Crystal; Method; Ideal work of separation (W_sep) [J/m^2]; Minimum interfacial distance [Å]; Interfacial dipole shift [eV]
film of AlP(110) on cubic CdSe(110); r2SCAN+rVV10; 0.644; 2.27; 0.0240